Compound  Space group  Case  Method  Remark  Result
La2Ag2O2TeSe  P4mm  electrons  HSE06 + SOC  -  Seebeck coefficient at 300 K (doping 1e+18 per cm³) -336 μV/K; Seebeck coefficient at 300 K (doping 1e+19 per cm³) -154 μV/K; Seebeck coefficient at 300 K (doping 1e+20 per cm³) -45 μV/K
orthorhombic ZnGeN2  Pna21  -  r2SCAN  signs depend on the cell's orientation  electrons' part of the Pockels coefficient (r51) 0.36 pm/V; electrons' part of the Pockels coefficient (r42) 0.36 pm/V; electrons' part of the Pockels coefficient (r33) -0.58 pm/V; electrons' part of the Pockels coefficient (r23) 0.37 pm/V; electrons' part of the Pockels coefficient (r13) 0.37 pm/V
DyMgSn  I4/mmm, #139  -  r2SCAN  -  rms displacement at 298 K (Dy, c) 0.082 Å; rms displacement at 298 K (Dy, perpendicular to c) 0.084 Å; rms displacement at 298 K (Mg, c) 0.097 Å; rms displacement at 298 K (Mg, perpendicular to c) 0.103 Å; rms displacement at 298 K (Sn, c) 0.086 Å; rms displacement at 298 K (Sn, perpendicular to c) 0.082 Å
Cd4OS3  Pmn21, #31  free carriers (electrons)  HSE06 + SOC  -  Seebeck coefficient at 900 K (doping 1e+18 per cm³) -412 μV/K; Seebeck coefficient at 900 K (doping 1e+19 per cm³) -222 μV/K; Seebeck coefficient at 900 K (doping 1e+20 per cm³) -80 μV/K